DFT results

Formula, Space group, Method, Result, experiment
monoclinic BiAsSe3, P2_1/c, r2SCAN+D4, theoretical density 6.27 g/cc; ΔE vs. competing phases 42 meV atom⁻¹, -
monoclinic W2ReRh3, P2_1/m, r2SCAN, theoretical density 16.56 g/cc; ΔE vs. competing phases 22 meV atom⁻¹; crystal binding energy relative to isolated atoms 6.83 eV/atom; DOS at EF 0.54 per eV per atom, -
HgTe7, P3121, r2SCAN+rVV10, theoretical density 6.81 g/cc; ΔE vs. competing phases 8 meV atom⁻¹; crystal binding energy relative to isolated atoms 2.32 eV/atom, -
monoclinic Pd4Ga3Sb, P2_1, r2SCAN, theoretical density 9.78 g/cc; ΔE vs. competing phases 94 meV atom⁻¹; crystal binding energy relative to isolated atoms 3.93 eV/atom; DOS at EF 0.34 per eV per atom, -
orthorhombic Y2PdSe, Cmcm, r2SCAN, theoretical density 6.45 g/cc; ΔE vs. competing phases 15 meV atom⁻¹; crystal binding energy relative to isolated atoms 5.18 eV/atom; DOS at EF 0.60 per eV per atom, -
Sc3IrO, Cmcm, r2SCAN, theoretical density 7.07 g/cc; ΔE vs. competing phases 40 meV atom⁻¹; crystal binding energy relative to isolated atoms 6.19 eV/atom; DOS at EF 0.68 per eV per atom, -
RbTa7Mo2N10, P-6m2, PBEsol, theoretical density 12.75 g/cc; ΔE vs. competing phases 43 meV atom⁻¹; DOS at EF 0.07 per eV per atom, -
zircon-type ScVO4, -, r2SCAN+rVV10, theoretical density 3.81 g/cc; ΔE vs. competing phases -81 meV atom⁻¹; crystal binding energy relative to isolated atoms 6.59 eV/atom, density 3600 kg/m³
rhombohedral KAsF6, R-3m, r2SCAN, theoretical density 3.37 g/cc; ΔE vs. competing phases -242 meV atom⁻¹; crystal binding energy relative to isolated atoms 3.77 eV/atom, -
orthorhombic CaAg2SiS4, I222, r2SCAN+rVV10, theoretical density 4.11 g/cc; ΔE vs. competing phases 27 meV atom⁻¹; crystal binding energy relative to isolated atoms 4.17 eV/atom, -
orthorhombic Mn8CoNiPt6, Ama2, r2SCAN, theoretical density 12.78 g/cc; ΔE vs. competing phases 44 meV atom⁻¹; crystal binding energy relative to isolated atoms 4.92 eV/atom; DOS at EF 0.24 per eV per atom, -
orthorhombic Tl2Sr4O7, Cmcm, r2SCAN, theoretical density 6.90 g/cc; ΔE vs. competing phases 50 meV atom⁻¹; crystal binding energy relative to isolated atoms 4.53 eV/atom, -
cubic ScCo4Bi, F-43m, r2SCAN, theoretical density 9.36 g/cc; ΔE vs. competing phases 294 meV atom⁻¹; crystal binding energy relative to isolated atoms 4.19 eV/atom; DOS at EF 1.34 per eV per atom, -
triclinic VO2F·H2O, P1, r2SCAN+D4, theoretical density 2.77 g/cc; ΔE vs. competing phases 12 meV atom⁻¹, -
orthorhombic Cu3TaSe2S2, Pmn2_1, r2SCAN, theoretical density 6.10 g/cc; ΔE vs. competing phases 113 meV atom⁻¹; crystal binding energy relative to isolated atoms 4.37 eV/atom, -
orthorhombic CsYSiS4, P2_12_12_1, r2SCAN, theoretical density 3.29 g/cc; ΔE vs. competing phases -42 meV atom⁻¹; crystal binding energy relative to isolated atoms 4.72 eV/atom, CsYSiS4 (orthorhombic): density 3.389 g/cm³ (calculated from X-ray cell)